Relaxed structures from a DFT study of interstitial C near the interface of SiO2 on 4H-SiC(1-100)

They can include metastable forms and reference structures, such as a clean host or a free molecule. Learned potentials proposed many of the starting structures, and made any amorphous part.

A periodic cell (C81H4O69Si112, charge -1, net moment 1 μB), relaxed in r2SCAN:
266
Lattice="12.3112 0 0 0 10.0772 0 -0.1149 0.7693 25.09" pbc="T T T"
Si 7.654 5.169 0.189
Si 4.562 5.277 0.174
C 7.793 7.072 0.213
C 1.525 7.184 0.242
C 4.639 7.191 0.158
H 3.071 10.026 0.173
Si 10.784 5.143 0.349
Si 1.512 5.294 0.318
C 10.776 7.034 0.374
Si 6.13 2.69 1.136
Si 3.061 2.78 1.122
C 9.186 4.539 1.124
C 6.108 4.574 1.051
Si 3.091 7.761 1.136
Si 6.197 7.771 1.061
Si 0.019 2.65 1.158
Si 9.219 2.695 1.223
C 0.023 4.535 1.174
C 3.069 4.675 1.184
Si 0.004 7.759 1.188
Si 9.248 7.757 1.204
C 3.078 9.628 1.197
C 12.269 9.638 1.192
C 6.202 9.654 1.159
C 9.227 9.651 1.178
Si 1.534 0.192 2.043
Si 4.627 0.201 2.024
C 1.563 2.084 2.026
C 4.586 2.099 1.999
Si 7.699 0.187 2.09
Si 10.759 0.184 2.097
C 7.666 2.083 2.06
C 10.779 2.079 2.066
Si 6.144 5.213 2.878
Si 9.215 5.207 2.917
C 0.009 7.098 2.942
C 3.088 7.133 2.919
C 6.183 7.112 2.854
C 9.243 7.104 2.949
Si 0.006 5.197 2.951
Si 3.08 5.246 2.951
Si 1.549 2.7 3.815
Si 4.604 2.704 3.797
Si 7.683 2.7 3.824
Si 10.778 2.697 3.832
C 1.545 4.59 3.839
C 4.619 4.595 3.804
C 7.678 4.588 3.797
C 10.762 4.585 3.814
Si 1.548 7.741 3.828
Si 4.637 7.747 3.787
Si 7.698 7.73 3.815
Si 10.783 7.726 3.841
C 1.536 9.629 3.817
C 4.629 9.635 3.801
C 7.702 9.618 3.842
C 10.772 9.615 3.85
Si 0.006 0.177 4.725
Si 3.081 0.178 4.701
Si 6.157 0.18 4.709
Si 9.238 0.174 4.732
C 0.009 2.074 4.702
C 3.079 2.074 4.694
C 6.144 2.074 4.683
C 9.232 2.071 4.698
Si 1.538 5.217 5.621
Si 4.621 5.219 5.587
Si 7.692 5.217 5.588
Si 10.771 5.215 5.602
C 1.545 7.111 5.604
C 4.631 7.115 5.568
C 7.7 7.109 5.587
C 10.782 7.106 5.608
Si 0.006 2.693 6.484
Si 3.075 2.694 6.474
Si 6.152 2.693 6.459
Si 9.241 2.693 6.473
C -0.01 4.584 6.5
C 3.084 4.586 6.491
C 6.154 4.582 6.462
C 9.236 4.583 6.478
Si 0.005 7.731 6.509
Si 3.091 7.733 6.484
Si 6.165 7.736 6.475
Si 9.242 7.731 6.493
C 0.008 9.618 6.494
C 3.079 9.621 6.474
C 6.161 9.623 6.475
C 9.246 9.618 6.494
C 4.617 2.069 7.326
C 7.697 2.067 7.328
C 1.539 2.069 7.36
C 10.778 2.071 7.354
Si 10.786 10.25 7.392
Si 1.544 10.252 7.387
Si 4.618 10.252 7.358
Si 7.705 10.251 7.366
Si 6.154 5.211 8.239
C 6.173 7.105 8.239
Si -0.016 5.208 8.297
Si 3.081 5.21 8.285
Si 9.242 5.213 8.269
C 0 7.101 8.288
C 3.093 7.106 8.262
C 9.245 7.105 8.264
Si 4.608 2.693 9.096
Si 7.706 2.687 9.098
Si 10.786 2.691 9.141
C 7.691 4.578 9.1
Si 4.647 7.726 9.142
Si 7.707 7.732 9.146
C 4.622 9.611 9.117
C 7.713 9.615 9.132
Si 1.532 2.674 9.153
C 1.523 4.571 9.154
C 4.638 4.583 9.156
C 10.751 4.585 9.218
Si 1.551 7.732 9.163
Si 10.77 7.722 9.192
C 1.542 9.618 9.163
C 10.796 9.607 9.163
C 6.154 2.064 9.921
C 9.243 2.046 9.96
C -0.017 2.078 10.036
C 3.098 2.057 9.973
Si 3.093 10.24 10.039
Si 9.259 10.241 10.031
Si 6.161 10.254 9.983
Si 0.01 10.256 10.091
Si 1.52 5.207 10.932
Si 7.676 5.217 10.857
C 1.559 7.105 10.929
C 4.683 7.096 10.919
C 7.711 7.11 10.924
Si 4.66 5.203 10.965
C 10.754 7.102 11.001
Si 10.751 5.213 11.059
Si 9.263 2.637 11.738
Si 6.152 2.665 11.676
C 3.072 4.566 11.749
C 6.164 9.64 11.733
Si 3.029 2.666 11.765
C 9.122 4.502 11.809
C 6.228 4.561 11.848
Si 0.018 7.727 11.825
Si 3.139 7.694 11.789
Si 6.192 7.785 11.802
C 3.117 9.561 11.813
C 9.274 9.623 11.814
Si 0.04 2.679 11.873
C -0.007 4.597 11.934
Si 9.214 7.765 11.864
C 0.011 9.582 11.887
C 7.694 1.969 12.375
C 1.566 1.978 12.525
C 10.764 2.038 12.647
C 4.616 2.074 12.559
Si 7.699 10.258 12.607
Si 1.596 10.271 12.681
Si 4.641 10.266 12.655
Si 10.798 10.254 12.772
O 8.659 4.672 13.225
O 3.303 6.908 13.237
O 0.03 7.035 13.313
Si 3.066 5.3 13.436
O 6.382 7.507 13.434
O 8.971 7.463 13.492
Si 7.041 4.526 13.589
Si 0.155 5.429 13.637
H 10.699 2.455 13.658
Si 4.819 2.931 14.139
O 7.667 9.683 14.141
H 4.7 9.818 14.063
O 4.21 4.474 14.249
O 1.656 5.157 14.215
O 1.737 9.686 14.208
O 6.448 3.135 14.28
Si 7.67 8.053 14.32
O 10.827 9.838 14.371
C 0.715 2.736 14.573
O 11.418 5.17 14.851
O 6.831 5.449 14.905
O 1.339 2.225 15.381
O 4.17 2.158 15.39
Si 1.753 9.022 15.66
O 2.789 7.766 15.754
O 7.669 7.861 15.936
Si 11.193 9.465 15.907
O 0.228 8.559 15.993
Si 11.314 4.749 16.403
Si 6.139 5.283 16.372
O 5.1 6.517 16.478
O 10.972 3.172 16.555
O 9.965 8.737 16.641
O 11.517 0.686 16.808
Si 4.136 2.92 16.825
O 5.417 3.898 16.825
Si 3.989 7.608 16.834
O 2.256 10.106 16.779
O 2.883 3.905 17.065
O 10.082 5.533 17.084
O 4.626 9.11 17.082
O 0.415 4.989 17.204
Si 8.508 8.404 17.245
O 7.369 5.274 17.388
Si 11.654 2.084 17.539
Si 3.58 10.223 17.707
O 4.14 1.662 17.86
O 0.856 2.504 17.941
Si 1.506 3.988 17.888
Si 8.784 5.588 18.048
O 7.778 9.694 17.972
O 3.266 7.191 18.231
O 8.653 7.201 18.365
O 10.919 2.124 18.975
O 8.942 4.424 19.195
O 3.234 9.686 19.206
O 1.877 4.439 19.396
Si 8.034 10.247 19.507
Si 3.353 8.101 19.565
O 9.6 9.815 19.636
O 7.915 1.83 19.797
O 4.828 7.835 20.165
Si 8.584 3.291 20.337
O 11.71 8.202 20.36
O 2.099 7.692 20.477
O 7.03 9.363 20.487
Si 11.269 2.198 20.555
Si 10.684 9.412 20.759
Si 1.23 4.384 20.872
O 0.205 3.133 20.968
O 11.54 0.683 21.08
O 0.418 5.783 21.075
Si 0.633 7.391 21.075
Si 6.134 8.106 21.071
O 9.912 2.84 21.162
O 6.959 6.711 21.227
O 7.773 4.208 21.442
O 2.449 4.148 21.949
O 9.688 9.002 21.958
Si 7.811 5.677 22.158
O 9.26 6.443 22.347
O 5.531 8.35 22.547
O 0.636 7.921 22.588
Si 9.399 7.905 23.073
O 2.968 8.964 23.118
Si 2.767 4.511 23.493
Si 4.504 8.932 23.625
O 7.325 5.495 23.709
Si 1.439 8.8 23.656
O 0.811 10.318 23.692
O 4.989 10.501 23.744
O 4.121 5.421 23.751
O 7.676 0.899 23.858
O 10.528 0.87 23.892
O 1.484 5.428 23.906
O 8.025 8.25 23.912
H 10.727 5.499 24.028
O 10.679 8.13 24.047
Si 12.016 1.04 24.569
Si 6.202 1.117 24.557
Si 9.101 1.203 24.601
O 2.887 3.261 24.563
O 5.991 2.728 24.742
O -0.061 2.66 24.763
O 9.111 2.826 24.809

A periodic cell (C81H4O69Si112, charge -2), relaxed in r2SCAN:
266
Lattice="12.3112 0 0 0 10.0772 0 -0.1149 0.7693 25.09" pbc="T T T"
Si 7.655 5.165 0.181
Si 4.564 5.275 0.171
C 7.795 7.068 0.209
C 1.527 7.181 0.237
C 4.642 7.19 0.154
H 3.073 10.023 0.17
Si 10.785 5.139 0.346
Si 1.514 5.29 0.314
C 10.778 7.031 0.369
C 6.11 4.571 1.044
Si 6.132 2.687 1.133
Si 3.064 2.777 1.113
C 9.187 4.535 1.117
Si 3.093 7.757 1.135
Si 6.199 7.768 1.06
Si 0.02 2.646 1.154
Si 9.22 2.69 1.22
C 0.024 4.532 1.168
C 3.071 4.672 1.177
Si 0.005 7.755 1.186
Si 9.25 7.752 1.203
C 3.08 9.625 1.194
C 9.228 9.647 1.176
C 12.27 9.633 1.189
C 6.204 9.651 1.156
Si 1.536 0.188 2.042
Si 4.628 0.198 2.024
C 1.566 2.081 2.016
C 4.587 2.096 1.992
Si 7.7 0.183 2.091
Si 10.76 0.18 2.097
C 7.668 2.08 2.056
C 10.78 2.075 2.061
Si 0.007 5.193 2.95
Si 3.082 5.242 2.948
Si 6.145 5.21 2.877
Si 9.216 5.203 2.916
C 0.011 7.094 2.938
C 3.09 7.13 2.914
C 6.184 7.109 2.85
C 9.244 7.1 2.946
Si 1.552 2.697 3.81
Si 4.606 2.7 3.796
Si 7.684 2.696 3.823
Si 10.78 2.692 3.831
C 1.547 4.587 3.833
C 4.621 4.591 3.799
C 7.679 4.585 3.793
C 10.763 4.581 3.809
Si 1.549 7.737 3.828
Si 4.638 7.744 3.789
Si 7.699 7.726 3.817
Si 10.784 7.722 3.842
C 1.537 9.625 3.813
C 4.63 9.632 3.797
C 7.703 9.614 3.839
C 10.773 9.612 3.847
Si 0.008 0.173 4.725
Si 3.083 0.174 4.703
Si 6.158 0.177 4.712
Si 9.238 0.171 4.734
C 0.013 2.071 4.692
C 3.08 2.07 4.686
C 6.145 2.071 4.678
C 9.233 2.068 4.692
Si 1.54 5.213 5.62
Si 4.622 5.215 5.589
Si 7.692 5.213 5.59
Si 10.771 5.211 5.602
C 1.546 7.108 5.6
C 4.631 7.112 5.566
C 7.7 7.105 5.584
C 10.782 7.102 5.604
Si 0.009 2.689 6.479
Si 3.078 2.69 6.473
Si 6.153 2.689 6.461
Si 9.242 2.688 6.474
C -0.008 4.581 6.492
C 3.085 4.583 6.486
C 6.154 4.579 6.46
C 9.236 4.58 6.473
Si 0.005 7.728 6.511
Si 3.091 7.729 6.488
Si 6.165 7.733 6.481
Si 9.241 7.729 6.497
C 0.009 9.615 6.489
C 3.081 9.617 6.471
C 6.163 9.619 6.473
C 9.246 9.615 6.492
C 4.616 2.065 7.317
C 7.698 2.064 7.323
C 10.786 2.068 7.338
C 1.542 2.065 7.353
Si 1.545 10.248 7.388
Si 4.62 10.249 7.364
Si 7.705 10.249 7.375
Si 10.786 10.248 7.394
Si 6.155 5.206 8.247
C 6.172 7.101 8.239
Si -0.016 5.205 8.296
Si 3.086 5.206 8.29
Si 9.238 5.209 8.273
C -0.001 7.099 8.284
C 3.092 7.102 8.262
C 9.243 7.101 8.261
Si 4.616 2.688 9.097
Si 7.708 2.68 9.108
Si 10.786 2.687 9.133
C 1.524 4.566 9.147
C 7.691 4.576 9.102
C 4.626 9.605 9.117
C 7.714 9.613 9.135
Si 1.537 2.668 9.152
C 4.637 4.579 9.157
C 10.754 4.583 9.203
Si 1.548 7.728 9.165
Si 4.647 7.721 9.152
Si 7.706 7.731 9.155
Si 10.765 7.721 9.194
C 1.542 9.613 9.159
C 10.793 9.605 9.159
C 6.146 2.062 9.912
C 9.261 2.051 9.937
C 3.102 2.049 9.966
C -0.012 2.072 10.024
Si 3.097 10.233 10.038
Si 6.166 10.261 9.998
Si 9.256 10.253 10.045
Si 0.006 10.251 10.088
Si 1.52 5.2 10.928
Si 7.672 5.207 10.875
C 1.551 7.098 10.931
C 4.68 7.087 10.925
C 7.705 7.108 10.925
Si 4.674 5.187 10.984
Si 10.736 5.202 11.048
C 10.744 7.097 10.994
Si 6.21 2.624 11.695
Si 9.214 2.604 11.744
C 3.069 4.557 11.746
C 6.165 9.645 11.743
Si 3.043 2.656 11.762
C 9.128 4.492 11.805
Si 0.001 7.724 11.821
Si 3.136 7.684 11.794
Si 6.19 7.795 11.809
C 3.116 9.555 11.809
C 9.274 9.626 11.822
Si 0.037 2.671 11.862
C 6.23 4.534 11.856
C -0.013 4.592 11.913
Si 9.206 7.775 11.868
C 0.008 9.578 11.882
C 7.705 2.006 12.441
C 1.569 1.981 12.521
C 10.767 2.04 12.631
C 4.621 2.07 12.57
Si 7.704 10.341 12.623
Si 1.594 10.271 12.661
Si 4.646 10.264 12.658
Si 10.789 10.261 12.769
O 8.687 4.708 13.215
O 3.271 6.89 13.242
O -0.019 7.03 13.318
Si 3.037 5.276 13.439
O 6.363 7.504 13.435
O 8.965 7.462 13.492
H 10.682 2.454 13.642
Si 7.083 4.416 13.597
Si 0.125 5.425 13.605
O 7.664 9.673 14.138
H 4.681 9.798 14.061
Si 4.796 2.916 14.165
O 1.609 5.136 14.194
O 1.729 9.676 14.188
O 4.147 4.448 14.28
Si 7.655 8.054 14.306
O 6.38 3.157 14.414
O 10.825 9.835 14.371
C 1.447 2.46 14.828
O 11.413 5.028 14.806
O 6.867 5.433 14.875
O 0.355 2.177 15.049
O 4.204 2.122 15.44
Si 1.747 9.044 15.649
O 2.774 7.784 15.768
O 7.636 7.854 15.93
Si 11.161 9.461 15.906
O 0.226 8.601 16.015
Si 6.144 5.279 16.325
Si 11.261 4.721 16.383
O 5.112 6.535 16.427
O 10.827 3.184 16.643
O 9.952 8.669 16.608
O 2.261 10.165 16.73
Si 4.135 2.931 16.838
Si 4.003 7.613 16.814
O 11.373 0.65 16.885
O 5.387 3.94 16.87
O 10.062 5.583 17.033
O 2.866 3.906 17.068
O 4.617 9.124 17.078
O 0.37 4.965 17.174
Si 8.491 8.389 17.221
O 7.358 5.273 17.372
Si 11.594 2.076 17.53
Si 3.571 10.246 17.686
O 0.834 2.467 17.801
Si 1.467 3.958 17.84
O 4.123 1.682 17.898
Si 8.774 5.597 18.016
O 7.791 9.697 17.958
O 3.302 7.173 18.222
O 8.629 7.202 18.364
O 10.969 2.147 19.019
O 8.96 4.432 19.169
O 3.191 9.681 19.172
O 1.799 4.374 19.373
Si 3.353 8.105 19.541
Si 8.044 10.256 19.486
O 9.61 9.831 19.635
O 7.925 1.841 19.774
O 4.825 7.874 20.165
Si 8.59 3.304 20.311
O 11.715 8.211 20.359
O 2.103 7.68 20.457
O 7.039 9.38 20.478
Si 11.268 2.203 20.597
Si 10.684 9.417 20.761
Si 1.214 4.375 20.871
O 11.53 0.684 21.117
O 0.198 3.129 21.052
O 0.416 5.785 21.064
Si 0.639 7.392 21.063
Si 6.138 8.127 21.063
O 9.898 2.851 21.172
O 6.957 6.728 21.222
O 7.766 4.224 21.41
O 2.459 4.169 21.93
O 9.682 8.993 21.95
Si 7.807 5.683 22.143
O 9.259 6.439 22.339
O 5.541 8.365 22.544
O 0.648 7.918 22.579
Si 9.4 7.9 23.069
O 2.972 8.964 23.114
Si 2.77 4.517 23.48
Si 4.508 8.933 23.623
O 4.123 5.426 23.743
O 7.324 5.495 23.697
Si 1.443 8.796 23.653
O 0.813 10.313 23.689
O 4.986 10.505 23.744
O 7.676 0.894 23.856
O 10.528 0.864 23.891
O 1.485 5.428 23.899
O 8.028 8.247 23.909
H 10.728 5.497 24.023
O 10.682 8.124 24.04
O 2.89 3.265 24.549
Si 12.017 1.035 24.567
Si 6.203 1.116 24.558
Si 9.102 1.198 24.601
O 5.995 2.727 24.738
O -0.061 2.655 24.757
O 9.112 2.821 24.805

A periodic cell (C81H4O69Si112, charge -1, net moment 1 μB), relaxed in HSE06:
266
Lattice="12.3112 0 0 0 10.0772 0 -0.1149 0.7693 25.09" pbc="T T T"
Si 7.656 5.167 0.197
Si 4.561 5.277 0.187
C 7.8 7.071 0.217
C 4.644 7.191 0.171
H 3.074 10.022 0.189
Si 1.513 5.292 0.333
C 1.526 7.182 0.256
Si 10.781 5.141 0.371
C 10.777 7.033 0.382
Si 3.062 2.781 1.129
C 9.184 4.536 1.141
C 6.108 4.573 1.061
Si 3.094 7.757 1.148
Si 6.202 7.766 1.073
Si 0.019 2.644 1.174
Si 6.132 2.688 1.154
Si 9.219 2.691 1.245
C 0.023 4.531 1.188
C 3.069 4.675 1.195
Si 0.004 7.755 1.201
Si 9.249 7.751 1.219
C 3.08 9.625 1.212
C 9.227 9.647 1.201
C 12.27 9.634 1.212
C 6.204 9.65 1.178
Si 4.628 0.198 2.038
C 1.567 2.082 2.034
C 4.585 2.097 2.01
Si 1.536 0.188 2.056
Si 7.699 0.184 2.109
Si 10.758 0.18 2.114
C 7.666 2.08 2.079
C 10.779 2.075 2.082
Si 6.145 5.211 2.887
Si 9.213 5.204 2.93
C 3.09 7.131 2.929
C 6.184 7.109 2.865
Si 0.006 5.194 2.962
Si 3.081 5.244 2.961
C 0.009 7.094 2.954
C 9.243 7.1 2.963
Si 1.551 2.698 3.819
Si 4.604 2.702 3.805
Si 7.683 2.697 3.84
Si 10.778 2.695 3.844
C 1.546 4.588 3.848
C 4.62 4.593 3.812
C 7.677 4.586 3.81
C 10.762 4.582 3.824
Si 1.548 7.738 3.836
Si 4.639 7.744 3.796
Si 7.698 7.727 3.827
C 1.536 9.626 3.828
C 4.63 9.633 3.812
Si 10.783 7.723 3.851
C 7.702 9.615 3.858
C 10.772 9.612 3.863
Si 0.007 0.174 4.73
Si 3.083 0.175 4.707
Si 6.157 0.178 4.721
Si 9.237 0.172 4.744
C 0.013 2.072 4.705
C 3.078 2.071 4.699
C 6.141 2.072 4.695
C 9.234 2.069 4.71
Si 1.539 5.216 5.625
Si 4.622 5.217 5.594
Si 7.69 5.214 5.598
Si 10.769 5.213 5.608
C 1.545 7.109 5.61
C 4.631 7.113 5.575
C 7.699 7.106 5.596
C 10.78 7.103 5.616
Si 0.008 2.693 6.481
Si 3.076 2.694 6.474
Si 6.151 2.691 6.47
Si 9.242 2.691 6.484
C -0.01 4.583 6.501
C 3.084 4.585 6.495
C 6.152 4.58 6.471
C 9.236 4.582 6.484
Si 0.003 7.729 6.51
Si 3.091 7.731 6.487
Si 6.164 7.734 6.484
Si 9.239 7.73 6.5
C 0.007 9.616 6.497
C 3.08 9.618 6.478
C 6.161 9.622 6.484
C 9.245 9.617 6.504
C 4.608 2.067 7.333
C 7.697 2.067 7.333
C 1.539 2.066 7.36
C 10.791 2.07 7.356
Si 1.543 10.249 7.38
Si 10.785 10.249 7.394
Si 4.618 10.251 7.363
Si 7.704 10.252 7.377
Si 6.155 5.209 8.248
C 6.171 7.103 8.245
Si -0.021 5.209 8.293
Si 3.086 5.21 8.286
Si 9.236 5.211 8.274
C -0.005 7.101 8.286
C 3.092 7.104 8.265
C 9.241 7.103 8.267
Si 1.534 2.679 9.139
Si 4.613 2.693 9.1
Si 7.707 2.685 9.108
Si 10.785 2.692 9.138
C 1.522 4.57 9.147
C 7.69 4.579 9.107
Si 4.649 7.723 9.146
C 4.625 9.609 9.12
C 7.712 9.616 9.139
C 4.633 4.582 9.164
C 10.754 4.585 9.213
Si 1.546 7.727 9.152
Si 7.704 7.733 9.155
Si 10.761 7.721 9.189
C 1.54 9.614 9.154
C 10.79 9.607 9.162
C 6.141 2.066 9.915
C 9.263 2.055 9.943
C 3.078 2.046 9.981
C 0.007 2.069 10.048
Si 3.095 10.227 10.018
Si 6.166 10.265 9.996
Si 9.252 10.257 10.043
Si 0.003 10.241 10.069
Si 1.516 5.209 10.916
Si 7.672 5.211 10.872
C 1.549 7.103 10.921
C 4.683 7.096 10.923
C 7.703 7.112 10.925
Si 4.682 5.198 10.978
Si 10.723 5.209 11.047
C 10.74 7.101 10.991
Si 6.212 2.634 11.689
Si 9.201 2.611 11.741
Si 3.093 2.692 11.728
C 3.065 4.571 11.743
C 6.16 9.654 11.741
Si -0.031 2.7 11.836
C 9.122 4.498 11.818
Si -0.002 7.718 11.8
Si 3.135 7.687 11.771
Si 6.195 7.802 11.812
C 3.108 9.572 11.797
C 9.273 9.632 11.816
C 6.229 4.539 11.854
C -0.013 4.599 11.917
Si 9.199 7.781 11.864
C 0.008 9.584 11.87
C 7.699 2.012 12.443
C 1.566 2.016 12.621
C 10.758 2.04 12.644
C 4.615 2.086 12.569
Si 7.7 10.346 12.619
Si 1.584 10.186 12.665
Si 4.651 10.277 12.652
Si 10.777 10.256 12.766
O 8.683 4.706 13.204
O 3.268 6.917 13.223
O -0.009 7.046 13.299
Si 3.049 5.31 13.432
O 6.371 7.522 13.434
O 8.966 7.472 13.482
Si 7.083 4.417 13.595
Si 0.133 5.451 13.611
H 10.683 2.453 13.658
C 1.621 2.475 14.01
O 7.667 9.684 14.128
H 4.669 9.822 14.056
Si 4.788 2.957 14.16
O 1.623 5.165 14.18
O 1.742 9.709 14.202
O 4.183 4.504 14.25
Si 7.666 8.067 14.304
O 6.372 3.155 14.402
O 10.842 9.823 14.352
O 11.431 5.066 14.806
O 0.862 2.366 14.909
O 6.866 5.434 14.864
O 4.119 2.182 15.405
Si 1.763 9.043 15.665
O 2.803 7.799 15.751
O 7.674 7.869 15.922
Si 11.192 9.456 15.889
O 0.244 8.572 15.976
Si 6.148 5.292 16.318
Si 11.294 4.708 16.375
O 5.122 6.547 16.426
O 10.935 3.144 16.542
O 9.976 8.714 16.619
O 2.271 10.157 16.741
O 11.497 0.663 16.802
Si 4.129 2.955 16.831
O 5.393 3.942 16.834
Si 4.021 7.631 16.815
O 10.064 5.512 17.027
O 2.872 3.937 17.051
O 4.633 9.142 17.061
O 0.379 4.975 17.189
Si 8.518 8.395 17.226
O 7.357 5.284 17.36
Si 11.665 2.069 17.496
Si 3.59 10.254 17.685
O 0.887 2.477 17.798
Si 1.487 3.977 17.848
O 4.141 1.692 17.863
Si 8.777 5.578 18.006
O 7.803 9.682 17.973
O 3.311 7.207 18.215
O 8.671 7.187 18.336
O 11.001 2.128 18.964
O 8.93 4.417 19.155
O 3.232 9.702 19.173
O 1.831 4.388 19.375
Si 3.364 8.124 19.545
Si 8.038 10.249 19.504
O 9.601 9.828 19.662
O 7.911 1.834 19.783
O 4.825 7.867 20.174
Si 8.578 3.3 20.309
O 2.101 7.72 20.444
O 11.72 8.223 20.376
O 7.031 9.37 20.485
Si 11.28 2.207 20.551
Si 10.687 9.425 20.778
Si 1.228 4.385 20.868
O 0.199 3.145 21.005
O 11.534 0.698 21.097
O 9.911 2.852 21.12
O 0.444 5.801 21.055
Si 0.65 7.408 21.067
Si 6.131 8.123 21.079
O 6.948 6.726 21.248
O 7.782 4.228 21.42
O 2.448 4.169 21.95
O 9.703 8.998 21.979
Si 7.808 5.684 22.161
O 9.253 6.449 22.355
O 0.669 7.92 22.587
O 5.529 8.376 22.552
Si 9.402 7.902 23.089
O 2.972 8.984 23.147
Si 2.764 4.519 23.499
Si 4.508 8.942 23.641
O 7.334 5.491 23.715
Si 1.443 8.801 23.671
O 0.801 10.31 23.713
O 4.115 5.427 23.765
O 4.994 10.507 23.77
O 7.679 0.899 23.886
O 10.524 0.866 23.923
O 1.482 5.427 23.923
O 8.036 8.245 23.938
H 10.716 5.5 24.048
O 10.679 8.11 24.068
Si 12.013 1.036 24.591
Si 6.207 1.119 24.581
Si 9.101 1.203 24.629
O 2.887 3.271 24.57
O -0.063 2.652 24.784
O 5.997 2.726 24.764
O 9.112 2.823 24.834
